First-principles data

r²SCAN+U+rVV10 predicts that NiSO4·H2O in C2/c has a density ρ of 3.41 g/cm³ and a formation energy with respect to competing phases of -41 meV per atom. As measured, it has a density of 3.357 g/cm³ (monoclinic, 293 K, X-ray density, powder X-ray diffraction).

r2SCAN meta-GGA predicts that FeSi₂ in Cmcm, #63 has a density ρ of 5.00 g/cm³, a formation energy with respect to competing phases of 105 meV per atom, an E_coh of 4.85 eV atom⁻¹ and a DOS at EF of 0.13 per eV per atom. Measurements on FeSi2 (Cmce) find a density of 4.9 g/cm³ (300 K).

r2SCAN meta-GGA gives GdNiSi in P-6m2 a volume per atom of 18.6 Å³ per atom.

r2SCAN meta-GGA predicts that SrPt2Ge2 in I4/mmm has an enthalpy of formation of -0.79 eV atom⁻¹.